First-principles data

We ran CCSD(T)//ωB97X-D3(BJ) on gaseous Mo(NCMe)2 (name: bis(acetonitrile)molybdenum) (remark: not checked against measurements; the ion may have a lower form) and found that its adiabatic electron affinity (AEA) is 1.25 eV.
We ran B3LYP-D4/C-PCM on the third transition state in the aqueous cleavage of the Zr-O bond of ZrF3-OSi(OH)3 (a cluster model of a silicate of Zr) by HCl (3 further explicit waters, etchant at 1 mol/L, its parts already together, a path on which the metal first binds the new group; at this point: Zr-O breaks) and found that its Zr–O distance to the leaving group is 2.727 Å and its modulus of the imaginary frequency ωi is 77 1/cm.
When the band of the antisymmetric C-H stretch of CH3 bonded to Al (8 modes per cell) at the reacting site after the step O-SiMe3* + Al2Me6 → O-Al2Me5* + SiMe4 (earlier: SiMe3(NMe2) binds at O-H and loses NMe2 as HNMe2) on SiO2(101) (α-cristobalite, 4.9 single silanols/nm²) (slab model with a cell area of 1.6 nm²) is calculated with rev-vdW-DF2 (remark: such values missed their lab check in r2SCAN+rVV10; the product may have lower forms), the intensity-weighted mean harmonic frequency is 2988 1/cm.
We ran HSE06 (partly with r²SCAN force constants) + T-matrix and Boltzmann transport on a Gd-on-In substitution (Gd_In) in c-In2O3 (In site with C2 symmetry, neutral charge state, defect concentration 1 × 10²⁰ cm⁻³) (remark: the same calculation in r2SCAN missed its lab check) and found that its lattice thermal conductivity suppression (1 − κL/κL,0) at room temperature is 4.7 % and its excess thermal resistivity at room temperature is 3.8 m K/kW.
We ran r²SCAN + a Boltzmann size-effect model on orthorhombic YCoGe2 [Cmcm, No. 63] ((110) surface orientation, [001] transport direction, no grain boundaries, purely diffuse surface scattering) (remark: not checked against measurements; its bulk resistivity comes from a calculation that missed its lab check) and found that its resistivity at 295 K for a film thickness of 5 nm is 22.0 μΩ cm, its resistivity at 295 K for a film thickness of 10 nm is 18.2 μΩ cm and its resistivity at 295 K for a film thickness of 20 nm is 16.1 μΩ cm.
When a Zn atom (neighbours O at 2.02, 2.03, 2.05, 2.08 and 2.12 Å; nearest metal Zn at 2.92 Å; 3.69 Å from the defect) at interstitial H (charge +1; as a hydroxyl; nearest metals In at 2.7 Å, Zn at 2.7 Å, In at 2.8 Å, In at 2.9 Å and In at 3.2 Å) in amorphous InZnO_x (In/Zn = 5/1) is calculated with r²SCAN ΔSCF (remark: not checked against measurements; a learned potential made the glass; includes a lasting rearrangement of the glass; without the cell's charged background, about 0.2 eV higher per unit of positive charge), the Zn 2p chemical shift in binding energy, referenced to the average of all Zn sites in the defect-free film is -0.36 eV.
We ran DFT (r2SCAN) on interstitial H near the interface of Si3N4 on GaN(1-100) (1.3 Å into the amorphous Si3N4 from interface 2, bonded to 1 N at charge +1, bonded to 1 Si at charge -1) (remark: one site in one model; one charge is only metastable; its depth differs with its charge; the same calculation in HSE06 missed its lab check) and found that its Et − Ev (+1/-1), GaN is 3.15 eV.
When Re_6 supported on β-Si3N4 (10-10) with 4.5 NH2 per nm² and 4.5 NH per nm² (lowest-energy isomer identified, without surface reaction) is calculated with rev-vdW-DF2 (remark: the same calculation in r2SCAN+rVV10 missed its lab check; may include a change of the surface itself; rests on an intact structure that is metastable against reacting with the surface), the reaction energy for cluster(N) → cluster(N−1) + isolated adatom, all adsorbed is 7.13 eV, the splitting energy into 4-atom + 2-atom adsorbed clusters is 7.26 eV and the splitting energy into 3-atom + 3-atom adsorbed clusters is 8.56 eV.
When Al(N(CH3)2)2(dmap) adsorbed on Al-terminated NiAl(100) (dmap: 1-dimethylamino-2-propoxide) is calculated with RPBE//rev-vdW-DF2 (remark: the same calculation in rev-vdW-DF2 missed its lab check on binding energies), the ΔG_ads (harmonic approximation, 200 °C, 10 Pa) is 0.46 eV, the ΔG_ads (harmonic approximation, 300 °C, 10 Pa) is 0.79 eV and the ΔG_ads (harmonic approximation, 400 °C, 10 Pa) is 1.13 eV.
We ran DFT (r2SCAN) on orthorhombic ZrSi2 [Cmcm, No. 63] (C49 (axes c < a < b), relaxed uniaxial tension in the [010] direction) and found that its energy relative to the unstrained structure at 1% tensile strain is 0.8 meV per atom, its energy relative to the unstrained structure at 2.5% tensile strain is 4.9 meV per atom, its energy relative to the unstrained structure at 5% tensile strain is 19.3 meV per atom, its energy relative to the unstrained structure at 7.5% tensile strain is 41.7 meV per atom, its energy relative to the unstrained structure at 10% tensile strain is 71.2 meV per atom and its energy relative to the unstrained structure at 12.5% tensile strain is 106.9 meV per atom.
When gaseous SnH(NMe2)2 (name: bis(dimethylamido)hydridotin) is calculated with binary-encounter-Bethe (BEB) theory on Hartree-Fock orbitals with an ωB97M-V threshold (remark: this method missed its lab check; its ionization threshold is unsure), the total electron ionization (EI) cross-section maximum is 19.9 Å².
We ran DFT (r2SCAN) on Au on Te's site in α-TeO2 [P41212] and found that its dNN(Au–O) at q = -3 is 2.04 Å, its off-center displacement of Au (charge state -3) is 0.98 Å, its dNN(Au–O) at q = -5 is 2.10 Å and its off-center displacement of Au (charge state -5) is 0.90 Å.
We ran PBEsol on rescaled r²SCAN geometries on an isolated 0.71 nm thick (001) slab of orthorhombic TiSi2 [Cmcm, No. 63] (4 atomic layers thick, [1-10] transport direction, T = 300 K) (remark: not checked against measurements) and found that its conductance per unit width in the ballistic limit is 5.29 G₀/nm, its Sharvin conductance per unit cross section GSh/A is 0.578 ×10¹⁵ S/m², its specific ballistic conductance (G/A) divided by its bulk value is 2.30 and its bulk-normalized conductivity (CRTA, same τ as bulk) is 2.78.
We ran rev-vdW-DF2 on r²SCAN+rVV10 geometries on one NH3 molecule in Si28B6P4O75 glass (a borophosphosilicate with Si, B and P in the atomic proportions 14:3:2) (at one cell's bottleneck, in a ring of 9 Si, 1 B, 2 P and 12 O atoms, centred 2.25 Å from the nearest atom of the undisturbed glass, closest contact H to O 2.10 Å) (remark: not checked against measurements; the glass is a bond-switching model; the barrier is only a lower bound for its path; a lower path may be missing) and found that its overall permeation barrier along the optimal minimum-energy path (MEP) through the glass, referenced to the isolated gas species is 0.21 eV and its bottleneck energy of the easiest diffusion path through the glass, relative to the most stable site is 1.57 eV.
When interstitial H near the interface of ZrO2/SiO2 on Si(001) (2.7 Å into the amorphous SiO2 from interface 3, the second interface of SiO2 with ZrO2, bonded to 1 O at charge +1, bonded to 1 Si at charge -1, Fermi level at the VBM of Si, against H2 molecules) is calculated with HISS (remark: one site in one model; not checked against measurements), the E^f (q = +1) is -0.33 eV.
When Si3H8(ad) → SiH3SiHSiH3(ad) + H(ad) on Ni/Si-terminated NiSi(111) precovered with CO at 8.6 × 10¹⁴ cm⁻² (periodic surface cell of 1.16 square nanometres) is calculated with optB88-vdW//rev-vdW-DF2 (remark: the same calculation in rev-vdW-DF2 missed its lab check on clean surfaces' barriers; the surface itself rearranges; the layer rearranges into a higher form than its reference, and a lower one may exist; the barrier may be too high, as the path starts above the reactants' lowest state), the reverse barrier referenced to the products adsorbed separately is 1.56 eV.